Computed values

the dication [Hf(OH)₂(H₂O)₆]²⁺ in water (dodecahedral, singlet) was studied in ωB97M-V/SMD//B3LYP-D4 with no outer waters, where its intrinsic atomic orbital charge on Hf equals 1.75 e, its mean intrinsic atomic orbital charge per water ligand equals 0.20 e, its mean intrinsic atomic orbital charge per hydroxide ligand equals -0.47 e and its intrinsic atomic orbital charge on the most positive H equals 0.444 e. [HfCl(OH)₅]2- in aqueous media (octahedral, singlet) was studied in ωB97M-V/SMD//B3LYP-D4 with no outer waters, where its intrinsic atomic orbital charge on Hf equals 1.57 e, its intrinsic atomic orbital charge on the Cl ligand equals -0.69 e, its mean intrinsic atomic orbital charge per hydroxide ligand equals -0.58 e and its intrinsic atomic orbital charge on the most positive H equals 0.381 e. [HfF₂(OH)₄]2- in aqueous media (octahedral, singlet) was studied in ωB97M-V/SMD//B3LYP-D4 with no outer waters, where its intrinsic atomic orbital charge on Hf equals 1.69 e, its mean intrinsic atomic orbital charge per F ligand equals -0.66 e, its mean intrinsic atomic orbital charge per hydroxide ligand equals -0.59 e and its intrinsic atomic orbital charge on the most positive H equals 0.378 e. aqueous [Hf(C3H2O4)2(H2O)3] (distorted pentagonal bipyramidal, singlet, ligand bound by 4 carboxyl O; ligand, in any protonation state: malonate) was studied in ωB97M-V/SMD//B3LYP-D4 with no outer waters, where its intrinsic atomic orbital charge on Hf equals 1.79 e, its mean intrinsic atomic orbital charge per malonate ligand equals -1.23 e, its mean intrinsic atomic orbital charge per water ligand equals 0.22 e and its intrinsic atomic orbital charge on the most positive H equals 0.451 e. Within ωB97M-V/SMD//B3LYP-D4 with no outer waters, the [Hf(H₂NSO₃)(OH)₃(H₂O)₂] species in an aqueous medium (distorted octahedral, singlet, ligand bound by 1 sulfuryl O; ligand, in any protonation state: sulfamate) is found to have an intrinsic atomic orbital charge on Hf of 1.72 e, an intrinsic atomic orbital charge on the H2NSO3 ligand of -0.60 e, a mean intrinsic atomic orbital charge per water ligand of 0.13 e, a mean intrinsic atomic orbital charge per hydroxide ligand of -0.46 e and an intrinsic atomic orbital charge on the most positive H of 0.437 e. Within ωB97M-V/SMD//B3LYP-D4 with no outer waters, [HfF₄(OH)₂]2- in aqueous media (octahedral, singlet) is found to have an intrinsic atomic orbital charge on Hf of 1.77 e, a mean intrinsic atomic orbital charge per F ligand of -0.65 e, a mean intrinsic atomic orbital charge per hydroxide ligand of -0.58 e and an intrinsic atomic orbital charge on the most positive H of 0.384 e. [Hf(O₂)(OH)₃(H₂O)₂]⁻(aq) (distorted pentagonal bipyramidal, singlet, ligand bound by 2 O; ligand, in any protonation state: peroxide) was studied in ωB97M-V/SMD//B3LYP-D4 with no outer waters, where its intrinsic atomic orbital charge on Hf equals 1.62 e, its intrinsic atomic orbital charge on the O2 ligand equals -1.22 e, its mean intrinsic atomic orbital charge per water ligand equals 0.15 e, its mean intrinsic atomic orbital charge per hydroxide ligand equals -0.57 e and its intrinsic atomic orbital charge on the most positive H equals 0.432 e. Hf(OH)₃(H₂O)₄⁺ (aq) (pentagonal bipyramidal, singlet) was studied in ωB97M-V/SMD//B3LYP-D4 with no outer waters, where its intrinsic atomic orbital charge on Hf equals 1.71 e, its mean intrinsic atomic orbital charge per water ligand equals 0.19 e, its mean intrinsic atomic orbital charge per hydroxide ligand equals -0.49 e and its intrinsic atomic orbital charge on the most positive H equals 0.442 e. [HfF₃(OH)₂(H₂O)]⁻(aq) (octahedral, singlet) was studied in ωB97M-V/SMD//B3LYP-D4 with no outer waters, where its intrinsic atomic orbital charge on Hf equals 1.78 e, its mean intrinsic atomic orbital charge per F ligand equals -0.63 e, its mean intrinsic atomic orbital charge per hydroxide ligand equals -0.53 e, its intrinsic atomic orbital charge on the water ligand equals 0.17 e and its intrinsic atomic orbital charge on the most positive H equals 0.436 e. [Hf(H₃SiO₄)(OH)₄(H₂O)]⁻(aq) (octahedral, singlet, ligand bound by 1 O, protonated at O ×3; ligand, in any protonation state: silicate) was studied in ωB97M-V/SMD//B3LYP-D4 with no outer waters, where its intrinsic atomic orbital charge on Hf equals 1.68 e, its intrinsic atomic orbital charge on the H3SiO4 ligand equals -0.77 e, its mean intrinsic atomic orbital charge per hydroxide ligand equals -0.52 e, its intrinsic atomic orbital charge on the water ligand equals 0.17 e and its intrinsic atomic orbital charge on the most positive H equals 0.435 e. Within ωB97M-V/SMD//B3LYP-D4 with no outer waters, the [Hf(C₃H₆NO₂)(OH)₃(H₂O)] species in an aqueous medium (distorted octahedral, singlet, ligand bound by 1 amine N and 1 carboxyl O; ligand, in any protonation state: L-alaninate) is found to have an intrinsic atomic orbital charge on Hf of 1.71 e, an intrinsic atomic orbital charge on the L-alaninate ligand of -0.47 e, a mean intrinsic atomic orbital charge per hydroxide ligand of -0.47 e, an intrinsic atomic orbital charge on the water ligand of 0.17 e and an intrinsic atomic orbital charge on the most positive H of 0.438 e. the [Hf(C₂H₅NO₂)(OH)₄(H₂O)] species in an aqueous medium (distorted octahedral, singlet, ligand bound by 1 carboxyl O, protonated at amine N; ligand, in any protonation state: glycinate) was studied in ωB97M-V/SMD//B3LYP-D4 with no outer waters, where its intrinsic atomic orbital charge on Hf equals 1.68 e, its intrinsic atomic orbital charge on the glycinate ligand equals 0.16 e, its mean intrinsic atomic orbital charge per hydroxide ligand equals -0.50 e, its intrinsic atomic orbital charge on the water ligand equals 0.17 e and its intrinsic atomic orbital charge on the most positive H equals 0.435 e.